Ga2AlAs3 (F222)
functional: r²SCAN
electronic DOS in a window of about ±0.2 eV centered on the Fermi energy: 0.330 states/eV per atom